Calculated properties

| Crystal | Symmetry | Case | Theory | Remark | E_surf [J m-2] |
|---|---|---|---|---|---|
| hafnium oxide(210) surface | Pca2_1 | - | r2SCAN+rVV10 | - | 1.85 |
| Fe5Ni(001) surface | Cmmm | - | r2SCAN meta-GGA | - | 2.44 |
| V3GaC2(10-11) surface | P6_3/mmc | - | r2SCAN meta-GGA | - | 2.23 |
| Na2Zn2Si2O7(100) surface | Ama2 | - | r2SCAN meta-GGA | may be polar | 1.25 |
| PuPd8(211) surface | I4/mmm | - | r2SCAN meta-GGA | - | 1.61 |
| Li3Ni7P4(20-1) surface | C2/m | NSP calculation | r2SCAN meta-GGA | - | 1.23 |
| Ca3CrS5(10-10) surface | P6_3/mcm | - | r2SCAN meta-GGA | - | 0.57 |
| ordered Cu2Se2.5S0.5(100) surface | Pmmn | - | r2SCAN meta-GGA | - | 0.28 |
| MgB2C2(010) surface | Pnnm | - | r2SCAN meta-GGA | may be polar | 1.82 |
| Sc5In2O2(001) surface | Imma | - | r2SCAN meta-GGA | - | 1.09 |
| Li3BiS3(0001) surface | P-31m | - | r2SCAN meta-GGA | - | 0.24 |
| CaPtAl6(100) surface | P4/mmm | - | r2SCAN meta-GGA | - | 1.21 |
| La2MgNi9(10-14) surface | R3m | - | r2SCAN meta-GGA | - | 1.63 |
| Fe4GaAl3 | I4/mmm | (101) surface | r2SCAN meta-GGA | - | 1.68 |
| Ag2HgGeSe3S(011) surface | P1 | - | r2SCAN meta-GGA | - | 0.26 |
| Rb2TiTeS2(221) surface | Cmcm | - | r2SCAN+rVV10 | - | 0.37 |
| NbPd2(001) surface | Immm | - | r2SCAN meta-GGA | - | 2.13 |
| Sc3IrZn2(12-32) surface | P-3m1 | - | r2SCAN meta-GGA | - | 1.67 |
| zinc polonide(331) surface | F-43m | - | r2SCAN+rVV10 | may be polar | 0.48 |
| Cs3AuO | P63/mmc | (10-11) surface | r2SCAN+rVV10 | - | 0.27 |
| BaNd2ZnS5(112) surface | I4/mcm | - | r2SCAN meta-GGA | - | 0.62 |
| Hf4AlP(112) surface | P4/mcc | - | r2SCAN meta-GGA | - | 2.05 |
| Ni3Pd4(112) surface | C2/m | - | r2SCAN meta-GGA | - | 1.56 |
| ZnInAsSe(11-20) surface | R3m | - | r2SCAN meta-GGA | - | 0.45 |